DFT results

the reaction Ir(CH2CHCH2)(CO)3* → Ir(CH2CCH2)(CO)3* + H* on Ir(211) precovered with 7.7 NH per nm² (1.82 nm² cell) was studied in r²SCAN+rVV10//rev-vdW-DF2 (remark: the same calculation in rev-vdW-DF2 missed its lab check on clean surfaces' barriers; an adsorbed state may be short-lived; it may split as it lands; the barrier may be far too high, as the path may not begin at the reactant's lowest pose), where its energy barrier for the surface reaction from the adsorbed initial state equals 0.54 eV.
A free-standing (11-20) nanofilm (thickness 0.65 nm) of hexagonal MoP (P-6m2) (4 layers of atoms, upper face decorated with ordered oxygen adatoms (5.6 nm⁻²), J ∥ [0001], T = 300 K, decomposed by projected weight in spheres around the atoms) was studied in r2SCAN (remark: a lower magnetic state may have been missed; magnetic here, unlike the bulk, perhaps spuriously; functionals differ widely on its moments; very sensitive to the Fermi level; another spin state competes), where its relative contribution of adsorbed oxygen to the ballistic conductance equals 1.2 %, its relative contribution of atomic layer 1 from the top (molybdenum and phosphorus) to the ballistic conductance equals 13.8 %, its relative contribution of atomic layer 2 from the top (molybdenum and phosphorus) to the ballistic conductance equals 20.5 %, its relative contribution of atomic layer 3 from the top (molybdenum and phosphorus) to the ballistic conductance equals 24.6 % and its relative contribution of atomic layer 4 from the top (molybdenum and phosphorus) to the ballistic conductance equals 39.9 %.
Within r2SCAN, antimony substituted on a Si site at the CSL interface between C54-type TiSi<sub>2</sub>(001) and N-terminated TiN(111) (lowest-energy site, 1 solute per 1.38 nm², 7:19 surface-cell match, 4.2° rotation, TiN strained -3.1% and -3.6%, a < b < c setting) (remark: an idealized interface, with no sites tried inside the TiN) is found to have a nearest Si neighbor distance of the Sb solute of 2.69 Å, a nearest Ti neighbor distance of the Sb solute of 2.77 Å, a nearest N neighbor distance of the Sb solute of 3.33 Å, an atoms-in-molecules (AIM) charge of the Sb solute atom of -0.32 e and a V<sub>Vor</sub>(Sb solute) of 19.8 Å^3.
an O vacancy with added 2 F near the interface of amorphous HfO2 on amorphous In2O3 (2.0 Å into the amorphous HfO2 from interface 1) was studied in r2SCAN (remark: one site in one model; a lower state of another sort isn't counted; a lower structure may be missing; not checked against measurements), where its binding energy, positive = bound, referenced to 2 separate F interstitial atoms 5.1 Å into the amorphous HfO<sub>2</sub>, at E<sub>F</sub> = E<sub>V</sub>(a-In<sub>2</sub>O<sub>3</sub>) equals 3.54 eV.
Within HSE06-D3(BJ)//r²SCAN+rVV10, the etch step (*N)SiF3 + CHF3(g) → *N(CHF2) + SiF4(g) (CHF3 breaking the last Si-N back bond; once the site has reacted with 2 HF) on amorphous Si3N4 with 4.3 F and 4.3 NH per nm² (at the Si that starts bonded to F at 1.57, F at 1.58, F at 1.58 and N at 1.67 Å, whose 1.67 Å bond breaks, 1.16 nm² cell) (remark: one patch of a glass that a learned potential made; one site of one small amorphous model; the surface is metastable, as it has a lower form) is found to have a computed E<sub>g</sub> of the thin slab before reaction, surface states included of 5.08 eV, a slab HOMO energy vs. vacuum before the reaction step of -6.86 eV, a position of the slab's lowest empty level prior to reaction, with the vacuum level set to zero of -1.79 eV and a computed electronic gap of the thin slab model at the TS geometry, counting surface states of 2.29 eV.
Within rev-vdW-DF2, an adlayer of MoCp on Si-terminated Mo5Si3(110) (lateral cell area: 1.01 nm²) is found to have an eΦ at an adsorbate coverage of 4.0 per nm² of 3.52 eV and a mean Bader charge per adsorbate at 4.0 per nm² of 0.11 e.
Within DD-RSH-CAM, a barium-on-germanium substitution in alpha-GeSe is found to have a nearest-neighbour Ba–Se distance, charge state 0 of 3.11 Å and an off-center displacement of Ba (charge state 0) of 0.56 Å.
A defect pair of a phosphorus-on-silicon substitution and a phosphorus-on-silicon substitution in alpha-quartz SiO<sub>2</sub> (P3<sub>2</sub>21) (spin-polarized, total moment 1 μB at charge state -1 and 0 μB at charge state -2, not the lowest-energy structure but a metastable one at charge state -1) was studied in HSE06 (remark: one charge is never the lowest (negative U); one vibration describes it poorly; such values missed their lab check), where its Huang-Rhys parameter for charge state -1, from the relaxed geometry of charge state -2 equals 75, its effective phonon energy ħΩ in charge state -1, along the -1/-2 configuration coordinate equals 20 meV, its Huang-Rhys parameter for charge state -2, from the relaxed geometry of charge state -1 equals 64, its effective phonon energy ħΩ in charge state -2, along the -1/-2 configuration coordinate equals 25 meV and its PL FWHM (0 K, hole capture, initial charge -2) equals 0.56 eV.
Within DD-PBE0 on HSE06 geometries, a defect pair of a phosphorus-on-carbon substitution and a magnesium-on-silicon substitution in 4H-SiC (4H polytype, charge +1, spin 1, on the quasi-cubic site of C and the quasi-cubic site of Si, about Cs symmetry, nucleus: Si with 4 C at 1.85 to 1.88 Å, 1.85 Å from the atom with the most spin, mean of 2 alike, the higher in isotropic coupling's size of 2 such) is found to have a N↑ − N↓ in the atom's Voronoi cell of 0.003 electrons.
Within r2SCAN, a zinc-on-tin substitution in cassiterite (SnO<sub>2</sub>) (net magnetization 3 μB (q = +1), 2 μB (q = 0)) (remark: the same atoms are lower as another defect; one charge would lose its carrier to a band; from an extrapolated curve; such barriers missed their lab check, and real ones can be far lower) is found to have a classical barrier to electron trapping by the defect in charge state +1, from configuration-coordinate curves of 2.13 eV.
Within PBEsol, the band of the symmetric C-H stretch of CH3 bonded to C (3 modes per cell) at the reacting site after the step N-H* + Hf(NEtMe)4 → N-Hf(NEtMe)3* + HNEtMe on 2×1-reconstructed (100) face of silicon with each row consisting of identically oriented NH<sub>2</sub>–Si–Si–H dimers (A<sub>cell</sub> = 1.2 nm²) (remark: the product may have lower forms) is found to have an average bond length for the stretching mode of 1.104 Å.
A defect pair of an oxygen vacancy and a strontium-on-hafnium substitution in monoclinic HfO<sub>2</sub> (P2<sub>1</sub>/c) (charge -1, spin 1/2, on the O site with 3 Hf at a mean 2.08 Å, about C1 symmetry, nucleus: O with 4 Hf at 2.15 to 2.29 Å, 2.15 Å from the atom with the most spin) was studied in DD-PBE0 on HSE06 geometries, where its isotropic hyperfine interaction with the oxygen-17 nucleus equals -23.9 MHz, its ¹⁷O anisotropic HFCC A<sub>aniso</sub> (A∥ = A<sub>iso</sub> + 2A_aniso) equals -2.28 MHz, its ¹⁷O nuclear quadrupole coupling e²Qq/h equals -0.98 MHz and its N↑ − N↓ in the atom's Voronoi cell equals 0.018 electrons.